Calculated properties

gaseous Ru(EtCp)(CO), name: carbonyl(ethylcyclopentadienyl)ruthenium by G0W0@ωB97X-D3(BJ)//ωB97X-D3(BJ) (remark: not checked against measurements) => binding energy of occupied level 25 (counted from the highest, with levels of like energy grouped) 27.0 eV, binding energy of occupied level 26 (counted from the highest, with levels of like energy grouped) 33.3 eV